Calculated properties

Measurements on B2S3 (phase not stated) find a density of 1.93 g/cm³ and a cohesive energy of 4.4 eV per atom (heats of formation). With r²SCAN, we obtain for B2S3 [C2] a ρ_calc of 1.70 g/cm³ and a cohesive energy per atom of 4.72 eV atom⁻¹.
With r2SCAN+rVV10, we obtain for Co2NbTe6 [C2/m] a ρ_calc of 7.51 g/cm³, a signed distance to the hull of all other phases (positive above) of 21 meV per atom, a cohesive energy per atom of 3.82 eV atom⁻¹ and a density of states at the Fermi level of 0.42 per eV per atom.
Calculations on NaBi2SbO6 [Pbcn] with r2SCAN+rVV10 yield a ρ_calc of 7.30 g/cm³ and a cohesive energy per atom of 4.20 eV atom⁻¹.
Calculations on InGe2 [P-3] with r²SCAN yield a ρ_calc of 5.86 g/cm³, a cohesive energy per atom of 3.36 eV atom⁻¹ and a density of states at the Fermi level of 0.19 per eV per atom.
With r²SCAN, we obtain for MgIr2Zn5 [Amm2] a ρ_calc of 10.89 g/cm³, a signed distance to the hull of all other phases (positive above) of 81 meV per atom, a cohesive energy per atom of 3.17 eV atom⁻¹ and a density of states at the Fermi level of 0.32 per eV per atom.
With r2SCAN+rVV10, we obtain for ZrV2S5 [P-1] a ρ_calc of 3.84 g/cm³, a signed distance to the hull of all other phases (positive above) of 35 meV per atom, a cohesive energy per atom of 5.33 eV atom⁻¹ and a density of states at the Fermi level of 0.14 per eV per atom.
With r²SCAN, we obtain for Rh4Sb3As [Pm] a ρ_calc of 9.87 g/cm³, a cohesive energy per atom of 4.54 eV atom⁻¹ and a density of states at the Fermi level of 0.399 per eV per atom.
With r²SCAN, we obtain for CaAl2TaS6 [P-1] a ρ_calc of 3.28 g/cm³, a signed distance to the hull of all other phases (positive above) of 50 meV per atom and a cohesive energy per atom of 4.95 eV atom⁻¹.
With r²SCAN, we obtain for CaNbV2N5 [Cmcm] a ρ_calc of 5.31 g/cm³, a signed distance to the hull of all other phases (positive above) of 82 meV per atom, a cohesive energy per atom of 5.81 eV atom⁻¹ and a density of states at the Fermi level of 0.32 per eV per atom.
Calculations on Sc2V3O6 [Pnma] with r2SCAN+U yield a ρ_calc of 4.63 g/cm³ and a signed distance to the hull of all other phases (positive above) of 65 meV per atom.
With r2SCAN+rVV10, we obtain for TiP3N6 [Pca2_1] a ρ_calc of 3.29 g/cm³, a signed distance to the hull of all other phases (positive above) of -25 meV per atom and a cohesive energy per atom of 5.26 eV atom⁻¹.
Calculations on MoSbO5 [Pc] with r2SCAN+rVV10 yield a ρ_calc of 5.63 g/cm³, a signed distance to the hull of all other phases (positive above) of 21 meV per atom and a cohesive energy per atom of 5.14 eV atom⁻¹.
Calculations on Hg3Cd4Te6I2 [P3m1] with r2SCAN+rVV10 yield a ρ_calc of 6.46 g/cm³, a signed distance to the hull of all other phases (positive above) of 20 meV per atom and a cohesive energy per atom of 2.09 eV atom⁻¹.
With r2SCAN+U, we obtain for Hg2Mn3O8 [C2/m] a ρ_calc of 7.57 g/cm³ and a signed distance to the hull of all other phases (positive above) of -6 meV per atom.
Calculations on TcAu2Tl5 [P4/nmm] with r²SCAN yield a ρ_calc of 12.34 g/cm³, a signed distance to the hull of all other phases (positive above) of 84 meV per atom, a cohesive energy per atom of 2.90 eV atom⁻¹ and a density of states at the Fermi level of 0.49 per eV per atom.
Calculations on NaHg4SbSe3 [P-43m] with r2SCAN+rVV10 yield a ρ_calc of 7.52 g/cm³, a signed distance to the hull of all other phases (positive above) of 157 meV per atom, a cohesive energy per atom of 1.90 eV atom⁻¹ and a density of states at the Fermi level of 0.01 per eV per atom.
Calculations on Bi2TeSe5 [P-1] with r2SCAN+rVV10 yield a ρ_calc of 6.80 g/cm³, a signed distance to the hull of all other phases (positive above) of 12 meV per atom and a cohesive energy per atom of 2.91 eV atom⁻¹.
With r²SCAN, we obtain for Ti2SiN4 [C2/m] a ρ_calc of 4.06 g/cm³, a signed distance to the hull of all other phases (positive above) of 112 meV per atom and a cohesive energy per atom of 6.19 eV atom⁻¹.
Calculations on MnInAl2 [P4/mmm] with r²SCAN yield a ρ_calc of 5.28 g/cm³, a signed distance to the hull of all other phases (positive above) of 177 meV per atom, a cohesive energy per atom of 3.22 eV atom⁻¹ and a density of states at the Fermi level of 0.44 per eV per atom.
Calculations on HgVO3 [R-3c] with r²SCAN yield a ρ_calc of 9.09 g/cm³, a signed distance to the hull of all other phases (positive above) of 239 meV per atom, a cohesive energy per atom of 4.38 eV atom⁻¹ and a density of states at the Fermi level of 0.32 per eV per atom.
Calculations on ZrCrGe [Pnma] with r²SCAN yield a ρ_calc of 6.93 g/cm³, a signed distance to the hull of all other phases (positive above) of 22 meV per atom, a cohesive energy per atom of 4.93 eV atom⁻¹ and a density of states at the Fermi level of 0.60 per eV per atom.
With r²SCAN, we obtain for Zn5O4 [Pmc2_1] a ρ_calc of 5.87 g/cm³, a signed distance to the hull of all other phases (positive above) of 28 meV per atom, a cohesive energy per atom of 3.51 eV atom⁻¹ and a density of states at the Fermi level of 0.04 per eV per atom.
Calculations on CrIr2O7 [P21/c] with r2SCAN+rVV10 yield a ρ_calc of 8.99 g/cm³, a signed distance to the hull of all other phases (positive above) of 56 meV per atom, a cohesive energy per atom of 5.12 eV atom⁻¹ and a density of states at the Fermi level of 0.37 per eV per atom.
Calculations on Mo3O5 [C2/c] with r2SCAN+U yield a ρ_calc of 6.49 g/cm³ and a signed distance to the hull of all other phases (positive above) of 50 meV per atom.